Relaxed structures from a DFT study of these cases:
- bulk polar (Pca21) Hf0.5Zr0.5O2; ordered alloy, stress-free
- bulk rock-salt TiN; stress-free
- bulk rock-salt TaN; stress-free
- a shorted capacitor of polar (Pca21) Hf0.5Zr0.5O2 (001) on Ti-ended TiN(111) and under Ta-ended TaN(111); 8 cation planes thick, ordered alloy, rock-salt TiN and rock-salt TaN strained to fit the film, abrupt single-domain model

They can include metastable forms, forms that only their symmetry keeps from distorting, and reference structures, such as a clean host or a free molecule. Many lattices were held, and may come from another functional. Learned potentials proposed many of the starting structures, and made any amorphous part.

A periodic stack of film and electrode (24 Hf, 60 N, 96 O, 40 Ta, 40 Ti and 24 Zr atoms), relaxed in r2SCAN+rVV10 with its third lattice vector free:
284
Lattice="5.2453 0 0 0.0046 15.1053 0 -0.9436 4.6243 40.3222" pbc="T T T"
Hf 5.191 9.894 0.035
Zr 2.566 12.544 0.063
O 3.449 5.877 0.619
O 0.798 1.487 0.674
O 0.818 6.572 0.695
O 3.417 0.783 0.773
O 3.459 10.922 0.761
O 0.819 11.534 0.756
O 4.091 3.455 1.039
O 1.456 3.907 1.045
O 4.102 8.512 1.109
O 1.442 13.944 1.116
O 1.464 8.937 1.219
O 4.119 13.56 1.188
Hf 0.207 2.506 2.425
Zr 2.835 4.879 2.422
Hf 0.241 7.563 2.49
Zr 2.847 9.91 2.532
Hf 0.222 12.589 2.502
Zr 2.845 14.933 2.517
O 1.958 1.547 3.136
O 4.607 5.853 3.123
O 1.983 6.576 3.146
O 4.604 0.836 3.198
O 4.634 10.88 3.2
O 2 11.631 3.171
O 3.895 3.496 3.641
O 1.253 3.896 3.644
O 3.926 8.508 3.708
O 1.28 8.928 3.747
O 3.92 13.55 3.734
O 1.264 13.966 3.716
Zr 2.505 2.509 4.974
Hf 5.13 4.852 4.959
Zr 2.507 7.541 5.025
Hf -0.113 9.885 5.03
Zr 2.51 12.58 5.038
Hf 5.128 14.926 5.016
O 3.351 0.78 5.642
O 3.368 5.811 5.624
O 0.737 1.532 5.665
O 0.728 6.563 5.658
O 3.355 10.84 5.655
O 0.73 11.601 5.687
O 4.082 3.473 6.203
O 1.434 3.897 6.202
O 4.07 8.502 6.256
O 1.428 8.924 6.268
O 4.075 13.545 6.263
O 1.427 13.966 6.255
Hf 0.225 2.526 7.501
Zr 2.847 4.864 7.508
Hf 0.228 7.56 7.534
Hf 0.225 12.593 7.542
Zr 2.85 14.932 7.541
Zr 2.847 9.895 7.554
O 1.997 1.568 8.146
O 2.003 6.601 8.148
O 4.626 5.837 8.169
O 4.631 10.865 8.186
O 2.005 11.64 8.159
O 4.632 15.911 8.175
O 3.927 3.482 8.744
O 1.282 3.904 8.744
O 3.934 8.509 8.787
O 1.283 8.936 8.795
O 3.931 13.549 8.785
O 1.288 13.973 8.782
Zr 2.513 2.51 10.031
Hf -0.111 4.856 10.024
Hf -0.114 14.916 10.048
Zr 2.504 7.557 10.067
Hf -0.127 9.884 10.068
Zr 2.502 12.578 10.07
O 0.725 1.544 10.674
O 3.354 5.807 10.654
O 0.724 6.581 10.695
O 3.331 10.825 10.662
O 0.702 11.628 10.676
O 3.357 15.874 10.667
O 4.078 3.476 11.273
O 1.434 3.899 11.267
O 4.054 8.502 11.324
O 1.414 8.94 11.323
O 4.066 13.541 11.308
O 1.415 13.973 11.311
Hf 0.237 2.522 12.529
Zr 2.852 4.871 12.546
Hf 0.234 7.578 12.58
Zr 2.841 9.904 12.611
Hf 0.22 12.581 12.577
Zr 2.864 14.91 12.576
O 2.027 1.576 13.141
O 4.663 10.811 13.146
O 2.03 11.689 13.115
O 4.652 5.822 13.173
O 2.017 6.61 13.183
O 4.657 15.899 13.197
O 3.955 3.481 13.797
O 1.304 3.893 13.789
O 3.943 13.53 13.837
O 1.302 13.984 13.846
O 3.945 8.481 13.864
O 1.286 8.944 13.863
Zr 2.551 2.477 15.02
Hf -0.095 4.871 15.027
Zr 2.496 7.542 15.118
Hf -0.185 9.871 15.107
Zr 2.443 12.589 15.099
Hf -0.123 14.914 15.086
O 3.247 10.784 15.493
O 0.639 11.653 15.558
O 3.369 15.865 15.642
O 3.396 5.818 15.663
O 0.717 6.585 15.697
O 0.796 16.625 15.698
O 1.46 3.899 16.318
O 4.116 3.483 16.364
O 1.322 8.951 16.4
O 3.989 13.516 16.358
O 3.947 8.468 16.48
O 1.31 14.023 16.455
Hf 0.358 2.565 17.512
Zr 2.908 4.771 17.568
Hf 0.277 7.633 17.633
Zr 2.715 9.971 17.579
Hf 0.132 12.572 17.559
Zr 2.933 14.787 17.671
O 4.624 10.688 17.885
O 2.038 11.911 17.898
O 1.78 6.331 18.113
O 4.31 16.267 18.115
O 1.733 16.356 18.524
O 4.452 6.088 18.58
Ta 4.528 10.588 19.924
Ta 1.91 12.033 19.958
Ta 1.706 2.983 20.079
Ta 4.297 4.539 20.133
Ta 1.801 6.034 20.125
Ta 4.308 16.623 20.081
Ta 4.343 13.531 20.238
Ta 4.285 7.5 20.26
Ta 1.805 9.048 20.27
Ta 1.683 15.116 20.259
N 0.124 11.987 21.346
N -0.031 3.004 21.375
N 0.105 5.992 21.381
N -0.027 9.065 21.364
N -0.062 15.12 21.43
N 2.53 4.478 21.541
N 2.607 10.594 21.533
N 2.508 13.583 21.538
N 2.493 7.51 21.627
N 2.602 16.621 21.557
Ta 3.548 6.016 22.733
Ta 3.607 3.027 22.825
Ta 0.676 4.469 22.836
Ta 0.662 7.518 22.818
Ta 3.577 9.049 22.762
Ta 0.684 10.536 22.813
Ta 3.591 12.095 22.777
Ta 0.666 13.516 22.799
Ta 3.559 15.044 22.784
Ta 0.72 16.609 22.803
N 1.729 6.016 23.948
N 1.727 9.022 23.942
N 1.721 15.054 23.94
N 1.754 2.981 23.965
N 1.748 12.058 23.951
N 4.136 7.554 24.244
N 4.142 10.562 24.223
N 4.169 16.59 24.226
N 4.123 4.575 24.258
N 4.144 13.596 24.277
Ta -0.062 3.064 25.351
Ta 2.272 4.498 25.419
Ta -0.052 6.064 25.376
Ta 2.292 7.532 25.422
Ta -0.031 9.09 25.381
Ta 2.285 10.527 25.411
Ta -0.048 12.101 25.379
Ta 2.296 13.56 25.429
Ta -0.023 15.119 25.358
Ta 2.306 16.571 25.428
N 3.306 6.028 26.649
N 3.325 9.056 26.648
N 3.316 12.06 26.644
N 3.33 15.089 26.635
N 3.324 18.12 26.638
N 0.589 4.536 26.805
N 0.582 7.563 26.804
N 0.592 10.591 26.807
N 0.596 13.6 26.807
N 0.586 16.64 26.776
Ta 4.12 4.53 28.033
Ta 1.51 6.042 28.015
Ta 4.114 7.551 28.035
Ta 1.511 9.061 28.01
Ta 4.118 10.571 28.043
Ta 1.516 12.082 28.029
Ta 4.12 13.599 28.021
Ta 1.524 15.113 28
Ta 4.128 16.617 28.022
Ta 1.522 18.125 28.021
Ti 2.404 4.524 30.387
Ti -0.222 6.035 30.389
Ti 2.402 7.545 30.395
Ti -0.222 9.053 30.398
Ti 2.405 10.561 30.404
Ti -0.216 12.067 30.388
Ti 2.412 13.573 30.391
Ti -0.212 15.086 30.387
Ti 2.412 16.601 30.39
Ti -0.214 18.115 30.384
N 0.65 4.525 31.539
N 3.274 6.039 31.546
N 0.654 7.548 31.545
N 3.278 12.068 31.55
N 0.659 13.577 31.542
N 3.286 15.088 31.535
N 0.661 16.602 31.529
N 3.278 18.117 31.536
N 3.276 9.056 31.555
N 0.652 10.563 31.555
Ti 4.152 13.579 32.744
Ti 1.54 15.098 32.736
Ti 4.168 16.602 32.734
Ti 1.528 18.114 32.729
Ti 4.142 4.528 32.751
Ti 1.52 6.044 32.754
Ti 4.151 7.555 32.751
Ti 1.536 9.058 32.761
Ti 4.153 10.564 32.763
Ti 1.527 12.074 32.763
N 2.413 16.597 33.943
N 2.395 4.529 33.957
N -0.226 6.041 33.967
N 2.402 7.546 33.977
N -0.213 9.055 33.983
N 2.407 10.56 33.986
N -0.22 12.063 33.987
N 2.413 13.564 33.969
N -0.205 15.078 33.954
N -0.216 18.117 33.954
Ti 0.662 4.522 35.193
Ti 3.285 6.035 35.211
Ti 0.65 7.538 35.231
Ti 3.27 9.048 35.24
Ti 0.662 10.563 35.246
Ti 3.293 12.058 35.248
Ti 0.678 13.569 35.205
Ti 3.279 15.075 35.194
Ti 0.669 16.609 35.185
Ti 3.265 18.125 35.172
N 4.187 16.59 36.34
N 4.117 4.526 36.397
N 1.509 6.031 36.409
N 4.18 7.555 36.426
N 4.137 10.565 36.436
N 1.529 12.065 36.433
N 4.153 13.566 36.425
N 1.565 15.096 36.355
N 1.516 18.11 36.364
N 1.553 9.031 36.471
Ti 2.451 16.598 37.431
Ti 2.302 4.507 37.527
Ti -0.287 6.029 37.537
Ti 2.456 7.481 37.515
Ti -0.197 9.083 37.502
Ti -0.153 15.075 37.451
Ti -0.236 18.122 37.467
Ti 2.413 10.553 37.567
Ti -0.2 12.064 37.586
Ti 2.36 13.596 37.554
O 3.367 15.157 38.619
O 0.747 16.63 38.613
O 0.484 4.449 38.785
O 3.27 5.895 38.762
O 3.167 18.146 38.84
O 0.489 13.658 38.895
Zr 1.599 7.06 40.293
Hf 4.222 9.566 40.298
Zr 1.566 12.155 40.287
Hf 4.144 19.613 40.251

A periodic stack of film and electrode (24 Hf, 60 N, 96 O, 40 Ta, 40 Ti and 24 Zr atoms), relaxed in r2SCAN+rVV10 with its third lattice vector free:
284
Lattice="5.2453 0 0 0.0046 15.1053 0 -0.1817 7.2587 40.3904" pbc="T T T"
Hf 0.028 9.985 0.005
O 3.514 0.948 0.718
O 0.857 1.503 0.715
O 3.443 5.875 0.728
O 0.858 6.538 0.661
O 3.518 10.899 0.683
O 0.88 11.611 0.794
O 4.153 8.51 1.049
O 4.068 13.564 1.021
O 1.448 14.022 1.018
O 4.078 3.52 1.133
O 1.41 3.917 1.081
O 1.498 8.972 1.066
Hf 0.195 2.548 2.414
Zr 2.807 4.871 2.419
Hf 0.221 7.557 2.397
Zr 2.854 9.985 2.4
Hf 0.206 12.663 2.395
Zr 2.812 14.985 2.377
O 4.571 0.888 3.184
O 1.947 1.549 3.168
O 4.582 5.92 3.181
O 1.951 6.576 3.159
O 4.595 10.989 3.185
O 1.952 11.627 3.189
O 3.892 8.591 3.634
O 1.239 8.942 3.641
O 3.871 13.632 3.638
O 1.24 14 3.645
O 3.878 3.541 3.68
O 1.227 3.903 3.666
Hf 5.123 4.898 4.944
Zr 2.515 7.585 4.922
Hf 5.143 9.94 4.923
Zr 2.509 12.62 4.943
Hf 5.12 14.974 4.933
Zr 2.498 2.535 4.952
O 0.738 1.535 5.699
O 3.381 5.893 5.666
O 0.759 6.572 5.695
O 3.393 10.928 5.663
O 0.763 11.603 5.707
O 3.379 15.953 5.675
O 4.086 3.534 6.209
O 1.441 3.913 6.201
O 4.103 8.575 6.192
O 1.461 8.951 6.193
O 4.094 13.6 6.205
O 1.446 13.987 6.199
Hf 0.207 2.559 7.476
Zr 2.828 4.908 7.466
Hf 0.226 7.606 7.456
Zr 2.845 9.96 7.461
Hf 0.226 12.637 7.473
Zr 2.836 14.974 7.475
O 1.967 1.574 8.182
O 4.589 5.937 8.212
O 1.96 6.607 8.209
O 4.604 10.956 8.219
O 1.981 11.654 8.193
O 4.581 15.99 8.231
O 3.892 3.554 8.723
O 1.253 3.928 8.726
O 3.906 8.59 8.737
O 1.264 8.967 8.74
O 1.259 14.003 8.747
O 3.905 13.614 8.752
Zr 2.518 2.524 10.001
Hf 5.14 4.914 9.971
Zr 2.525 7.6 9.995
Hf 5.137 9.935 9.994
Zr 2.509 12.64 10.018
Hf 5.109 14.965 10.018
O 3.407 5.924 10.732
O 3.398 10.933 10.741
O 0.767 11.607 10.73
O 0.724 16.666 10.695
O 0.785 6.566 10.79
O 3.4 15.978 10.798
O 4.088 3.567 11.213
O 1.446 3.923 11.25
O 4.119 8.573 11.289
O 1.473 8.952 11.288
O 4.069 13.61 11.309
O 1.428 13.991 11.281
Hf 0.194 2.584 12.477
Zr 2.84 4.913 12.501
Hf 0.266 7.609 12.541
Zr 2.88 9.945 12.544
Hf 0.223 12.61 12.517
Zr 2.809 14.931 12.647
O 1.896 16.685 13.107
O 4.602 5.957 13.332
O 4.638 10.899 13.303
O 1.984 11.629 13.279
O 1.967 6.57 13.359
O 4.476 16.133 13.49
O 3.935 3.574 13.691
O 1.313 3.884 13.781
O 3.981 8.539 13.842
O 1.358 8.968 13.846
O 3.971 13.476 13.824
O 1.171 13.991 13.783
Zr 2.597 17.438 14.907
Hf -0.055 4.85 14.999
Zr 2.537 7.601 15.126
Hf 5.132 9.884 15.078
Zr 2.435 12.739 15.058
Hf 4.836 14.938 15.126
O 0.995 16.343 15.915
O 1.25 6.16 16.039
O 3.814 11.242 15.968
O 1.17 11.267 16.021
O 3.911 3.715 16.096
O 3.884 6.232 16.073
O 1.303 3.629 16.304
O 0.988 13.738 16.278
O 1.221 8.728 16.374
O 3.896 8.739 16.366
O 3.763 16.356 16.417
O 3.721 13.706 16.533
Zr 2.249 15.137 17.173
Hf -0.03 7.324 17.335
Zr 2.588 4.952 17.381
Hf 5.105 12.288 17.364
Hf 5.137 17.717 17.387
Zr 2.565 10.041 17.487
O 0.765 10.674 18.607
O 3.42 11.928 18.63
O 0.854 16.348 18.634
O 3.407 18.038 18.621
O 0.731 13.504 18.812
O 3.32 15.014 18.903
Ti 4.23 4.459 19.893
Ti 1.588 6 19.931
Ti 4.259 10.458 19.942
Ti 1.694 18.055 19.938
Ti 4.183 7.462 20.008
Ti 1.539 9.039 19.988
Ti 1.648 11.986 20.013
Ti 4.206 16.536 20.021
Ti 4.214 13.503 20.057
Ti 1.554 15.012 20.086
N 5.09 5.969 21.04
N 2.429 7.496 21.039
N 2.481 4.462 21.073
N 5.06 8.972 21.096
N 2.486 10.482 21.123
N 5.109 11.989 21.108
N 2.476 16.539 21.119
N 5.13 18.045 21.069
N 2.465 13.509 21.153
N 5.07 15.022 21.154
Ti 0.699 4.461 22.239
Ti 3.34 5.954 22.26
Ti 0.723 7.462 22.264
Ti 3.331 8.978 22.276
Ti 0.691 10.486 22.31
Ti 3.341 11.994 22.324
Ti 0.73 13.506 22.328
Ti 3.363 15.028 22.312
Ti 0.733 16.539 22.309
Ti 3.35 18.062 22.286
N 4.225 4.459 23.513
N 1.592 5.959 23.513
N 4.209 7.465 23.527
N 1.589 8.973 23.531
N 4.216 10.478 23.546
N 1.593 11.987 23.549
N 4.222 16.552 23.536
N 1.603 18.058 23.518
N 4.219 13.504 23.554
N 1.604 15.031 23.551
Ti 2.477 4.452 24.735
Ti 5.093 5.954 24.739
Ti 2.462 7.461 24.75
Ti 5.108 18.049 24.747
Ti 5.094 8.963 24.752
Ti 2.486 10.481 24.756
Ti 5.107 11.99 24.761
Ti 2.466 13.515 24.766
Ti 5.09 15.019 24.758
Ti 2.477 16.532 24.765
N 3.347 5.959 25.946
N 3.352 18.049 25.95
N 0.722 7.462 25.956
N 3.344 8.97 25.958
N 0.724 10.48 25.963
N 3.349 11.996 25.963
N 0.728 13.509 25.97
N 3.35 15.026 25.967
N 0.73 16.54 25.96
N 0.73 19.559 25.951
Ti 1.593 5.956 27.11
Ti 4.213 7.463 27.108
Ti 1.593 8.971 27.117
Ti 4.214 10.478 27.117
Ti 1.597 11.993 27.121
Ti 4.221 13.509 27.103
Ti 1.604 15.026 27.112
Ti 4.222 16.542 27.106
Ti 1.6 18.051 27.115
Ti 4.218 19.559 27.107
Ta 5.112 5.955 29.497
Ta 2.505 7.463 29.468
Ta 5.113 8.973 29.495
Ta 2.511 10.483 29.469
Ta -0.128 11.992 29.495
Ta 2.516 13.503 29.461
Ta -0.126 15.017 29.487
Ta 2.515 16.531 29.462
Ta -0.126 18.045 29.493
Ta 2.511 19.552 29.464
N 0.783 7.462 30.7
N 0.789 10.467 30.686
N 0.799 13.503 30.68
N 0.796 16.523 30.677
N 0.792 19.556 30.691
N 3.312 15.031 30.845
N 3.299 5.973 30.863
N 3.302 8.976 30.862
N 3.317 11.998 30.856
N 3.317 18.06 30.855
Ta 1.407 5.954 32.119
Ta 4.332 7.483 32.114
Ta 1.408 8.958 32.118
Ta 4.335 10.479 32.085
Ta 1.421 11.978 32.082
Ta 4.339 13.533 32.064
Ta 1.421 15.009 32.09
Ta 4.344 16.546 32.068
Ta 1.422 18.035 32.085
Ta 4.338 19.595 32.088
N 2.473 10.481 33.229
N 2.476 13.503 33.206
N 2.479 16.538 33.206
N 2.465 19.567 33.235
N 2.466 7.473 33.265
N 4.931 12.005 33.526
N 4.926 15.024 33.544
N 4.927 18.054 33.53
N 4.935 8.986 33.591
N 4.922 21.067 33.591
Ta 3.085 8.994 34.714
Ta 0.749 10.522 34.714
Ta 3.085 12.012 34.669
Ta 0.745 13.51 34.688
Ta 3.065 15.04 34.656
Ta 0.739 16.546 34.688
Ta 3.08 18.06 34.669
Ta 0.74 19.544 34.723
Ta 3.071 21.078 34.73
Ta 0.733 7.466 34.759
N 4.06 7.463 36.109
N 4.097 10.534 36.113
N 4.095 13.486 36.073
N 4.065 16.563 36.063
N 4.062 19.525 36.116
N 1.473 9.015 36.214
N 1.461 12.013 36.197
N 1.466 15.025 36.179
N 1.436 18.042 36.188
N 1.447 21.026 36.234
Ta 0.569 7.477 37.542
Ta 3.258 9.031 37.523
Ta 0.589 10.488 37.547
Ta 3.193 12.041 37.495
Ta 0.613 13.552 37.512
Ta 3.256 14.993 37.462
Ta 0.553 16.503 37.511
Ta 3.145 18.017 37.481
Ta 0.53 19.562 37.567
Ta 3.233 21.041 37.555
O 4.005 16.551 38.747
O 4.163 13.482 38.774
O 4.026 19.4 38.812
O 4.079 10.688 38.873
O 1.334 12.008 38.877
O 1.34 18.024 38.857
Zr 2.366 19.81 40.236
Zr 2.317 9.69 40.264
Hf 4.938 12.168 40.341
Zr 2.382 14.778 40.287
Hf 4.954 22.3 40.294
